Calculated properties

formula, method, remark, ΔE(terrace → step foot) [eV]
single Cu adatom at a close-packed step on Cu(100) with Sb in every other edge site, PBEsol, "the adatom is metastable, as it's lower once it enters or rearranges the surface; the added element's arrangement is assumed", -0.304